aluminium nitride, complex of an aluminum vacancy and a nitrogen vacancy, charge -1, spin 1/2, about Cs symmetry, nucleus: Al with 3 N at 1.84 to 1.85 Å, with the most spin, mean of 2 alike; r²SCAN on HSE06 geometries (remark: the isotropic part lacks core polarization); isotropic component of the aluminum-27 hyperfine interaction: 124 MHz; axial hyperfine coupling constant b of ²⁷Al with A∥ = a + 2b: 16.3 MHz
sapphire (aluminum(III) oxide), aluminum self-interstitial, charge -2, spin 1/2, about C3 symmetry, nucleus: Al with 3 O at 1.89 Å, part of the defect and with the most spin; r²SCAN on HSE06 geometries (remark: the state is in doubt; the isotropic part lacks core polarization); isotropic component of the aluminum-27 hyperfine interaction: 445 MHz; axial hyperfine coupling constant b of ²⁷Al with A∥ = a + 2b: 48.7 MHz
monoclinic HfO2 (P21/c), Al on Hf's site next to interstitial H, charge -1, spin 1/2, about C1 symmetry, nucleus: Al with 6 O at 1.87 to 2.13 Å, part of the defect, 4.24 Å from the atom with the most spin; hybrid DFT (HSE06) (remark: this charge is never the stable one; the isotropic part lacks core polarization); isotropic component of the aluminum-27 hyperfine interaction: 0.54 MHz; axial hyperfine coupling constant b of ²⁷Al with A∥ = a + 2b: 0.11 MHz
monoclinic indium gallium zinc oxide (#10), complex of aluminum substituting for zinc and nitrogen substituting for oxygen, Ga and Zn ordered in rows, charge +1, spin 1/2, on the O site with 2 Ga and 2 Zn at a mean 2.03 Å, about Cs symmetry, nucleus: Al with 4 O at 1.79 to 2.22 Å and 1 N at 1.91 Å, part of the defect, 1.91 Å from the atom with the most spin; DD-PBE0 on HSE06 geometries (remark: the isotropic part lacks core polarization); isotropic component of the aluminum-27 hyperfine interaction: -32.9 MHz; axial hyperfine coupling constant b of ²⁷Al with A∥ = a + 2b: 0.90 MHz